Calculated properties

Q: What does HSE give for a pair made of Al incorporated on the B sublattice and Al incorporated on the B sublattice (AlB–AlB) in h-boron nitride (at the measured lattice, charge +1, spin 1/2, about C2 symmetry, nucleus: B with 3 N at 1.43 to 1.47 Å, 3.89 Å from the atom with the most spin, mean of 2 alike)?
A: The ¹¹B quadrupolar coupling constant C_Q is 3.69 MHz, the asymmetry parameter η is 0.04, the net unpaired spin inside the atomic Voronoi polyhedron is 0.005 electrons, the PAW-sphere s spin population of the atom is 0.001 electrons and the p-orbital spin population in the atom's PAW sphere is 0.003 electrons.